compound; functional; remark; result
hexagonal SrAs(10-10) on a cubic lead sulfide (100) substrate; r²SCAN+rVV10; -; "work of separation 0.911 J/m²; shortest distance across 2.82 Å; interface dipole -0.635 eV"
P4/mmm MnPd(101) on Pnma MgB4(001); r²SCAN+rVV10; this method failed a lab check: work of separation; work of separation 3.41 J/m²
rhombohedral RbDyS2(0001) on a trigonal lanthanum oxide (0001) substrate; r²SCAN+rVV10; -; "work of separation 0.203 J/m²; shortest distance across 3.53 Å; interface dipole -0.343 eV"
P-62m Pt2Ge(10-10) on I41/amd ScVO4(101); r²SCAN+rVV10; this method failed a lab check: work of separation; work of separation 0.810 J/m²
monoclinic zinc pyrovanadate (021) on a trigonal tin disulfide (0001) substrate; r²SCAN+rVV10; -; "work of separation 0.200 J/m²; shortest distance across 2.82 Å; interface dipole 0.165 eV"
monoclinic cobalt monogermanide (001) on a tetragonal titanium trialuminide (001) substrate; r²SCAN+rVV10; -; "work of separation 4.21 J/m²; shortest distance across 2.32 Å; contact potential -0.225 eV"
tetragonal tin(110) on a tetragonal dihafnium silicide (211) substrate, lattice match 4; r²SCAN+rVV10; -; "work of separation 2.34 J/m²; shortest distance across 2.65 Å; contact potential 0.331 eV"
tetragonal ditantalum silicide (101) on an orthorhombic iron disilicide (110) substrate; r²SCAN+rVV10; this method failed a lab check: work of separation; work of separation 3.94 J/m²
ζ-Fe2N-type ditungsten carbide (010) on a hexagonal magnesium(10-10) substrate; r²SCAN+rVV10; -; "work of separation 3.24 J/m²; shortest distance across 2.09 Å"
cubic cesium hydride (100) on a cubic strontium titanate (100) substrate; r²SCAN+rVV10; -; "work of separation 0.531 J/m²; shortest distance across 1.84 Å; interface dipole -1.34 eV"
orthorhombic iron diselenide (010) on a rhombohedral ZnPdF6(01-12) substrate; r²SCAN+rVV10; -; "work of separation 0.993 J/m²; shortest distance across 1.89 Å; interface dipole -2.91 eV"
face-centered cubic gold(100) on a tetragonal Ta2Se(001) substrate; r²SCAN+rVV10; -; "work of separation 0.873 J/m²; shortest distance across 2.65 Å; contact potential 1.38 eV"